Calculated properties

- α-cristobalite SiO2(101) with 4.9 single silanols per nm², reaction O-SiHMe(OEt)* + O3 → O-SiMe(OEt)(OOOH)* (oxidant's insertion; following O-H* + SiHMe(OEt)2 → O-SiHMe(OEt)* + EtOH; the grafted Si is bonded to one O of the surface), 1.63 nm² cell: HSE06-D3(BJ)//r2SCAN+rVV10 (remark: not checked against measurements) adsorption energy before reaction (negative if bound) -0.20 eV, reaction energy (from the separated reactants to the product) -3.85 eV, reaction energy (from the separated reactants to the product, at the best site found) -3.98 eV
- nitrogen dangling bond with three Ga neighbours plus an added F atom, near the interface of SiO2 grown on the polar faces of Al0.25Ga0.75N, d = 1.1 Å into Al0.25Ga0.75N, interface 2: N-polar Al0.25Ga0.75N(000-1)/SiO2: HISS (remark: one site in one model; the site was built around H, so may be tight; a lower structure may be missing; not checked against measurements) passivation reaction energy (negative if exothermic) exchanging atoms with F2 molecules (Fermi level at mid-gap of Al0.25Ga0.75N) -1.18 eV, passivation reaction energy (negative if exothermic) from HF, releasing 1/2 H2 (Fermi level at mid-gap of Al0.25Ga0.75N) 1.86 eV
- perovskite BaTiO3:(Bi,K) with 1 Bi and 1 K on the Ba sublattice, 8 formula units, lowest-energy configuration found, relaxed at zero stress, space group Cm, pseudocubic axes a ≤ b ≤ c, single domain, clamped, 0 K: DFT-PBEsol (remark: the same calculation in r2SCAN+rVV10 missed its lab check; functionals give different space groups; the cell is polar, so this may be a frozen ferroelectric's response) permittivity between fields of ±1 MV/cm (along b) 142, polarization induced by 1 MV/cm (along b, in the stiffer sense) 11.18 μC/cm², energy density stored at 1 MV/cm (along b, in the stiffer sense) 4.28 J/cm³, polarization induced by 1 MV/cm (along b, in the softer sense) 13.82 μC/cm², energy density stored at 1 MV/cm (along b, in the softer sense) 4.50 J/cm³
- GaF3(01-12) with one added GaF3 unit, reaction Ga* + TMEDA(g) → Ga(TMEDA)* (TMEDA = tetramethylethylenediamine) at the added Ga atom (originally bonded to 6 F), 2.01 nm² cell: r2SCAN+rVV10 (remark: not checked against measurements) reaction energy of the ligand's uptake -3.19 eV
- HfF4 (100), ligand transfer F* + WCl6 → Cl* + WFCl5, which hands Cl to a top Hf atom (originally bonded to 6 F), 1.52 nm² supercell: HSE06-D3(BJ)//r2SCAN+rVV10 (remark: not checked against measurements) energy of the most strongly bound state found (relative to the separated reactants) -1.02 eV, reaction energy (from the most strongly bound state found to the separated products) 1.04 eV
- W(110) bearing 0.9 terrace F per nm², etch step *WOF + *F → WOF2(g) (the W is an adatom, and takes F from the terrace), 1.13 nm² supercell: rev-vdW-DF2//r2SCAN+rVV10 (remark: not checked against measurements; a structure isn't fully relaxed; its electronic state is in doubt; the open-shell product is less sure) desorption energy of the gaseous product 4.60 eV
- hexagonal BN, B(N) center, at the measured lattice, charge +1, spin 1/2, about C1 symmetry, nucleus: B with 3 N at 1.44 to 1.47 Å, 4.14 Å from the atom with the most spin: r2SCAN on HSE06 geometries (remark: the state is in doubt) quadrupole coupling eQVzz/h of ¹¹B 3.64 MHz, net spin on the atom (in its Voronoi cell) 0.011 electrons
- amorphous Ga-Zn oxide (Ga:Zn = 2:1), O atom (bonded to 3 Ga; 3.35 Å from the defect) at an O vacancy (charge 0; the missing O was bonded to 2 Ga and 1 Zn; nearest metals Ga at 1.7 Å, Zn at 1.7 Å, Ga at 2.4 Å, Ga at 3.2 Å and Ga at 3.5 Å): DFT-r2SCAN (remark: such values missed their lab check; a learned potential made the glass) quadrupole coupling C_Q of ¹⁷O 4.40 MHz, field-gradient asymmetry η 0.39